Computed values

## Sb segregated at the Σ9 (114)[1-10] symmetric tilt grain boundary in bcc Mo, one segregated atom for every 0.84 nm² of boundary
RPBE results
remark: only its sign in r2SCAN was checked against measurements
Rice-Wang change in the work of separation per solute atom (negative if embrittling) (solute at its most stable site on either fracture surface): -2.31 eV

## interfacial Au in the Ru(0001)/Ti-TiN(111) coincidence interface (Ti-terminated TiN), area per solute 1.01 nm², supercell with 16:13 surface cells, rotation angle 13.9°, in-plane strains in TiN of 0.3% and 0.3%
DFT-PBEsol results
remark: the same calculation in r2SCAN missed its lab check; an idealized interface, with no sites tried inside the TiN; the conductor would break within itself first
Rice-Wang change in the work of separation per solute atom (negative if embrittling) (solute on the Ru fracture surface): -0.60 eV

## Mg-doped Σ9 (114)[1-10] symmetric tilt grain boundary of fcc Rh, one segregated atom for every 1.23 nm² of boundary
DFT-PBEsol results
remark: only its sign in r2SCAN was checked against measurements; the fracture surfaces are metastable
Rice-Wang change in the work of separation per solute atom (negative if embrittling) (solute at its most stable site on either fracture surface): -0.54 eV

## W substituting for Cu at the coincidence interface of Al-terminated θ-CuAl2(001) with two sheets of graphene, one solute atom per 1.08 nm², matched at 3:20 surface cells, rotated by 15°, graphene strained by 3.5% and -0.4%
r²SCAN+rVV10 results
remark: the same calculation in r2SCAN missed its lab check; an idealized interface, with no sites tried inside the graphene
Rice-Wang change in the work of separation per solute atom (negative if embrittling) (solute on the CuAl2 fracture surface): -0.05 eV
change in the work of separation per area (solute on the CuAl2 fracture surface): -0.01 J/m²

## Ti substituting for Mo at the coincidence interface of tetragonal MoSi2(110) with Ti-terminated TiN(111), area per solute 0.71 nm², supercell with 4:9 surface cells, rotation angle 0.1°, in-plane strains in TiN of 0.9% and 0.6%
DFT-PBEsol results
remark: the same calculation in r2SCAN missed its lab check; an idealized interface, with no sites tried inside the TiN; the conductor would break within itself first
Rice-Wang change in the work of separation per solute atom (negative if embrittling) (solute on the MoSi2 fracture surface): -0.66 eV

## P at a Σ = 13 (320)[001] symmetric tilt GB in face-centred cubic Cu, one segregated atom for every 0.69 nm² of boundary
DFT (r2SCAN) results
remark: only its sign was checked against measurements
Rice-Wang change in the work of separation per solute atom (negative if embrittling) (solute at its most stable site on either fracture surface): -0.79 eV
change in the work of separation per area (solute at its most stable site on either fracture surface): -0.18 J/m²

## Ge segregated at the Σ3 (112)[1-10] symmetric tilt grain boundary in fcc Ir, one segregated atom for every 0.72 nm² of boundary
DFT-PBEsol results
remark: only its sign in r2SCAN was checked against measurements
Rice-Wang change in the work of separation per solute atom (negative if embrittling) (solute left where the cleavage finds it): -1.70 eV

## W at the coincidence interface of Rh(111) with bcc Ta(110), A = 0.75 nm² per solute, coincidence lattice of 6:5 surface meshes, azimuthal rotation 19.5°, Ta strained by -0.4% and -2.4%
RPBE results
remark: the same calculation in r2SCAN missed its lab check; an idealized interface, with no sites tried inside the Ta; the conductor would break within itself first
Rice-Wang change in the work of separation per solute atom (negative if embrittling) (solute on the Ta fracture surface): 2.69 eV

## interfacial Co in the Ir(111)/Si3N4(0001) coincidence interface (beta polymorph of Si3N4), area per solute 1.60 nm², supercell with 25:3 surface cells, rotation angle 30°, in-plane strains in Si3N4 of 3.2% and 3.2%
RPBE results
remark: the same calculation in r2SCAN missed its lab check; an idealized interface, with no sites tried inside the Si3N4; the fracture surfaces are metastable; includes a transfer of charge that parted faces wouldn't have
Rice-Wang change in the work of separation per solute atom (negative if embrittling) (solute on the Si3N4 fracture surface): 1.24 eV

## chromium segregated at the Mo(001)∥TiN(001) coincidence interface, area per solute 0.79 nm², supercell with 8:9 surface cells, rotation angle 45°, in-plane strains in TiN of -0.7% and -0.7%
DFT (r2SCAN) results
remark: this method missed its lab check; an idealized interface, with no sites tried inside the TiN
Rice-Wang change in the work of separation per solute atom (negative if embrittling) (solute on the Mo fracture surface): -0.01 eV
change in the work of separation per area (solute on the Mo fracture surface): 0.00 J/m²

## Cl_Sc at the CSL interface between Al3Sc(111) and wurtzite AlN(000-1) with N termination of the AlN, area per solute 1.16 nm², supercell with 4:13 surface cells, rotation angle 13.9°, in-plane strains in AlN of 3.2% and 3.2%
DFT (r2SCAN) results
remark: this method missed its lab check; an idealized interface, with no sites tried inside the AlN; a lower, rearranged form isn't counted; the conductor would break within itself first; the fracture surfaces are metastable; includes a transfer of charge that parted faces wouldn't have
Rice-Wang change in the work of separation per solute atom (negative if embrittling) (solute on the AlN fracture surface): 0.26 eV
change in the work of separation per area (solute on the AlN fracture surface): 0.04 J/m²

## Cu segregated to the coincidence interface between Ir(111) and N-terminated wurtzite AlN(000-1), area per solute 0.77 nm², supercell with 4:3 surface cells, rotation angle 30°, in-plane strains in AlN of 1% and 1%
DFT (r2SCAN) results
remark: this method missed its lab check; an idealized interface, with no sites tried inside the AlN; the fracture surfaces are metastable
Rice-Wang change in the work of separation per solute atom (negative if embrittling) (solute on the Ir fracture surface): -1.31 eV
change in the work of separation per area (solute on the Ir fracture surface): -0.27 J/m²

## Mn substituting for Ni at the (111) twin boundary in MnP-type NiSi, one solute atom per 1.14 nm²
DFT (r2SCAN) results
remark: not checked against measurements; the cut leaves faces that lie above the crystal's plain ones
Rice-Wang change in the work of separation per solute atom (negative if embrittling) (solute left where the cleavage finds it): 0.00 eV
change in the work of separation per area (solute left where the cleavage finds it): 0.00 J/m²
free-surface segregation energy from a substitutional site in bulk NiSi (negative if bound) (solute left where the cleavage finds it): -0.33 eV

## Nb impurity at the hcp-Ru Σ13(31-40)[0001] STGB, one segregated atom for every 0.83 nm² of boundary
DFT-PBEsol results
remark: only its sign in r2SCAN was checked against measurements
Rice-Wang change in the work of separation per solute atom (negative if embrittling) (solute at its most stable site on either fracture surface): 0.15 eV

## ruthenium substituting for nickel at the Σ5 (210)[001] symmetric tilt grain boundary in fluorite NiSi2, one segregated atom for every 1.30 nm² of boundary
RPBE results
remark: not checked against measurements; the cut leaves faces that lie above the crystal's plain ones
Rice-Wang change in the work of separation per solute atom (negative if embrittling) (solute left where the cleavage finds it): 0.74 eV

## Co segregated to the coincidence interface between Cu(111) and Al-terminated wurtzite AlN(0001), area per solute 0.72 nm², supercell with 13:9 surface cells, rotation angle 13.9°, in-plane strains in AlN of -2.2% and -2.2%
RPBE results
remark: the same calculation in r2SCAN missed its lab check; an idealized interface, with no sites tried inside the AlN; the host has moments that may be an artifact; the conductor would break within itself first; includes a transfer of charge that parted faces wouldn't have
Rice-Wang change in the work of separation per solute atom (negative if embrittling) (solute on the AlN fracture surface): 0.27 eV

## Cu at the Σ3 (111)[1-10] symmetric tilt grain boundary in bcc Ta, one solute atom per 0.76 nm²
DFT (r2SCAN) results
remark: only its sign was checked against measurements; the host has moments that may be an artifact
Rice-Wang change in the work of separation per solute atom (negative if embrittling) (solute at its most stable site on either fracture surface): 0.02 eV
change in the work of separation per area (solute at its most stable site on either fracture surface): 0.00 J/m²

## Ir-site Ti at the [1-10] symmetric tilt Σ3 (112) grain boundary in CsCl-type IrAl, one segregated atom for every 0.88 nm² of boundary
DFT-PBEsol results
remark: not checked against measurements
Rice-Wang change in the work of separation per solute atom (negative if embrittling) (solute at its most stable site on either fracture surface): -1.80 eV

## Cu segregant at the Σ3 (111)[1-10] STGB in bcc W, one segregated atom for every 0.70 nm² of boundary
DFT (r2SCAN) results
remark: only its sign was checked against measurements
Rice-Wang change in the work of separation per solute atom (negative if embrittling) (solute at its most stable site on either fracture surface): -0.50 eV
change in the work of separation per area (solute at its most stable site on either fracture surface): -0.12 J/m²

## Zr substituting for Hf at the (011) twin boundary in monoclinic HfO2, in charge state 0, with 1.13 nm² of boundary area per solute atom
DFT (r2SCAN) results
remark: not checked against measurements; the cut leaves faces that lie above the crystal's plain ones
Rice-Wang change in the work of separation per solute atom (negative if embrittling) (solute at its most stable site on either fracture surface): -0.13 eV
change in the work of separation per area (solute at its most stable site on either fracture surface): -0.02 J/m²
free-surface segregation energy from a substitutional site in bulk HfO2 (negative if bound) (solute at its most stable site on either fracture surface): -0.21 eV

## substitutional Ni on the Cu sublattice at the Σ5 (310)/[001] STGB in θ-CuAl2, one segregated atom for every 0.91 nm² of boundary
DFT (r2SCAN) results
remark: not checked against measurements
Rice-Wang change in the work of separation per solute atom (negative if embrittling) (solute at its most stable site on either fracture surface): 0.02 eV
change in the work of separation per area (solute at its most stable site on either fracture surface): 0.00 J/m²
free-surface segregation energy from a substitutional site in bulk CuAl2 (negative if bound) (solute at its most stable site on either fracture surface): -0.02 eV

## Cu substituting for Si at the coincidence interface of Si-terminated CoSi2(111) with N-terminated wurtzite AlN(000-1), one solute atom per 1.10 nm², matched at 9:13 surface cells, rotated by 13.9°, AlN strained by 0.7% and 0.7%
RPBE results
remark: the same calculation in r2SCAN missed its lab check; an idealized interface, with no sites tried inside the AlN; the conductor would break within itself first; includes a transfer of charge that parted faces wouldn't have
Rice-Wang change in the work of separation per solute atom (negative if embrittling) (solute on the AlN fracture surface): 0.66 eV

## Co substituting for Ni at the Σ5 (210)[001] symmetric tilt grain boundary in CsCl-type NiAl, one solute atom per 0.73 nm²
DFT-PBEsol results
remark: not checked against measurements
Rice-Wang change in the work of separation per solute atom (negative if embrittling) (solute at its most stable site on either fracture surface): 0.05 eV

## Ti substituting for Al at the coincidence interface of Al3Sc(111) with Ta-terminated WC-type TaN(0001), area per solute 0.87 nm², supercell with 1:4 surface cells, rotation angle 0°, in-plane strains in TaN of -1.6% and -1.6%
DFT-PBEsol results
remark: the same calculation in r2SCAN missed its lab check; an idealized interface, with no sites tried inside the TaN; the conductor would break within itself first
Rice-Wang change in the work of separation per solute atom (negative if embrittling) (solute on the Al3Sc fracture surface): 0.12 eV